First-principles data

trigonal Ti2C in P-3m1, no. 164 by LDA → D(E) averaged from about 0.2 eV below to about 0.2 eV above EF 0.795 states/eV per atom
rhombohedral PrYO2 in R-3m, no. 166 by r²SCAN (remark: doubtful: the cell isn't fully relaxed) → D(E) averaged from about 0.2 eV below to about 0.2 eV above EF 0.603 states/eV per atom, average Fermi velocity 1.347 10⁵ m/s, spin polarization P close to the Fermi level 71.12 %, largest on-site spin moment 1.870 μ_B
rhombohedral WVTe4 in R3m, no. 160, cell parameters taken from WMoTe4 by TM → D(E) averaged from about 0.2 eV below to about 0.2 eV above EF 0.211 states/eV per atom, spin polarization P close to the Fermi level -8.75 %, largest on-site spin moment 0.963 μ_B
orthorhombic TiRh5 in Cmmm, no. 65, at 10 GPa by vdW-DF3-opt2 → D(E) averaged from about 0.2 eV below to about 0.2 eV above EF 1.041 states/eV per atom
cubic LiMgPtSn in F-43m, no. 216 by OFR2 → D(E) averaged from about 0.2 eV below to about 0.2 eV above EF 0.270 states/eV per atom, average Fermi velocity 9.699 10⁵ m/s
V6GeSi in Pm-3 by PBEsol → D(E) averaged from about 0.2 eV below to about 0.2 eV above EF 1.428 states/eV per atom
VAl2 in Cmmm by HSE06 → D(E) averaged from about 0.2 eV below to about 0.2 eV above EF 0.385 states/eV per atom, Voigt–Reuss–Hill shear modulus 85.44 GPa, VRH Young's modulus 211.4 GPa, Poisson's ratio νH in the Hill approximation 0.237, longitudinal sound velocity vl (polycrystalline) 7.823 km s⁻¹, speed of sound (shear waves, polycrystal) 4.591 km s⁻¹
hexagonal PdAgO2 in P63/mmc, no. 194 by LDA (VWN) → D(E) averaged from about 0.2 eV below to about 0.2 eV above EF 0.736 states/eV per atom
cubic KAg2Sb in Fm-3m, no. 225 by AM05 → D(E) averaged from about 0.2 eV below to about 0.2 eV above EF 0.155 states/eV per atom, average Fermi velocity 6.764 10⁵ m/s, Voigt–Reuss–Hill shear modulus 9.74 GPa, VRH Young's modulus 27.26 GPa, elastic modulus C11 57.47 GPa, elastic modulus C12 38.99 GPa
Sc3ZrAs2 in P-4m2, on the lattice of Sc3ZrSb2 by r²SCAN → D(E) averaged from about 0.2 eV below to about 0.2 eV above EF 0.761 states/eV per atom, unscreened plasma energy averaged over polarisation directions 2.638 eV, ωp (basal plane) 3.045 eV, intraband plasma energy for polarisation parallel to the c axis 1.526 eV, orientationally averaged ρλ figure of merit 21.75 10⁻¹⁶ Ω m², product of resistivity and electron mean free path in the ab plane 16.57 10⁻¹⁶ Ω m²
orthorhombic PtSb2 in Pnnm, no. 58 by SCAN+rVV10 → D(E) averaged from about 0.2 eV below to about 0.2 eV above EF 0.196 states/eV per atom
BaRuRhP2 in I-4m2 by LAK → D(E) averaged from about 0.2 eV below to about 0.2 eV above EF 0.338 states/eV per atom
monoclinic ZrTa2NbSi2 in Cm, no. 8 by PBEsol → D(E) averaged from about 0.2 eV below to about 0.2 eV above EF 0.615 states/eV per atom, Voigt–Reuss–Hill shear modulus 121.7 GPa, VRH Young's modulus 302.1 GPa, orientationally averaged ρλ figure of merit 13.51 10⁻¹⁶ Ω m², Poisson's ratio νH in the Hill approximation 0.242, longitudinal sound velocity vl (polycrystalline) 5.947 km s⁻¹
orthorhombic HfPd5 in Cmmm, no. 65 by LDA → D(E) averaged from about 0.2 eV below to about 0.2 eV above EF 0.432 states/eV per atom
trigonal Cu2HfP2 in P-3m1, no. 164 by WC → D(E) averaged from about 0.2 eV below to about 0.2 eV above EF 0.126 states/eV per atom
monoclinic Sn2Si3C3 in Pm, no. 6, -0.5% (100) biaxial strain by PBEsol → D(E) averaged from about 0.2 eV below to about 0.2 eV above EF 0.193 states/eV per atom, strain energy per atom 0.491 meV atom⁻¹, average in-plane normal stress (+ tensile, − compressive) -1.033 GPa